the orthorhombic Zr3NbN4(021) surface in Cmmm (sites: 2) was studied in RPA, on RPBE's structures, where its ΔE_ads of CO at the RPA level equals -0.87 eV.
the rhombohedral Pd20Te7(2-1-13) surface in R-3 was studied in DFT (r2SCAN), where its surface energy equals 0.92 J/m2.
orthorhombic Y3Bi5O12 in P2_12_12_1 was studied in r²SCAN+U, where its net magnetic moment μ equals 0.00 μB/atom.
tetragonal BaCu9Al4 in I4/mcm was studied in DFT (r2SCAN), where its net magnetic moment μ equals 0.00 μB/atom.
tetragonal Co5Pt4 in I4/mmm was studied in DFT (r2SCAN), where its formation energy per atom equals -0.11 eV per atom.
rhombohedral Ni5O8 in R-3m (element: O, face: (0 0 1)) was studied in r²SCAN+U, where its O vacancy formation energy E_vac at the surface equals 0.92 eV.
Within DFT (r2SCAN), the (102) surface of NaBaPd in Pnma is found to have a work function of 2.33 eV.
Mg3MoO6 in R3 was studied in hybrid DFT (HSE06), where its calculated E_gap equals 3.99 eV.
Within DFT (r2SCAN), Ti4Fe3Hg3 in P4/mmm is found to have a volume per atom of 16.4 A^3/atom.
Within r²SCAN+rVV10, triclinic La3SnSb4S12 in P1 is found to have a volume per atom of 24.8 A^3/atom.
La3Si6N11 in P4bm (site: La1) was studied in r²SCAN+U ΔSCF, scaled to measurement, where its estimated lowest 4f→5d absorption energy of Ce³⁺ equals 2.75 eV.
Within DFT (r2SCAN), the hexagonal ZrBeSi(10-11) surface in P6_3/mmc is found to have a work function of 3.68 eV.
the orthorhombic Ca2Hg5In(001) surface in Amm2 was studied in DFT (r2SCAN), where its ΔE_ads of undissociated CO2 at the r²SCAN level equals -0.67 eV.
monoclinic CaMgAl2Si2N6 in P2_1 was studied in DFT (r2SCAN), where its calculated E_gap equals 4.45 eV.
monoclinic AuVO4 in C2/c was studied in r²SCAN+U, where its formation energy per atom equals -1.41 eV per atom.
A neutral Ti vacancy in Al3TiO6 in P1 (Ti-rich) was studied in r²SCAN+U, where its E_form equals 3.71 eV.
Within r²SCANh, monoclinic AgZn7Ta16O48 in C2/m (remark: the magnetic order is undecided) is found to have a maximum magnetic moment on an individual atom of 0.53 Bohr magnetons and a μ_0M_s of 0.01 T.
η-Zr3V3N was studied in DFT (r2SCAN), where its maximum magnetic moment on an individual atom equals 1.74 Bohr magnetons, its μ_0M_s equals 0.01 T and its abs(P(EF)) equals 35 %.
hexagonal CsLaO2 in P6_3/mmc was studied in r²SCAN+rVV10, where its volume per atom equals 20.8 A^3/atom.
the orthorhombic magnesium silicon nitride(110) surface was studied in DFT (r2SCAN) (remark: may be polar), where its surface energy equals 2.43 J/m2.
rhombohedral strontium arsenate (Sr3(AsO4)2) in R-3m was studied in hybrid DFT (HSE06), where its calculated direct band gap equals 6.21 eV and its bandgap calculated with spin–orbit coupling (SOC) equals 6.14 eV.
Within DFT (r2SCAN), Ti5MoSb3 in P63/mcm (remark: the magnetic order is undecided) is found to have a net magnetic moment μ of 0.04 μB/atom.
tetragonal Sr15LaCr15TaO64 in P-4 was studied in DFT (r2SCAN), where its volume per atom equals 13.9 A^3/atom.
Within HSE06+D3, monoclinic WPO5F in P2_1/c is found to have a calculated E_gap of 4.01 eV.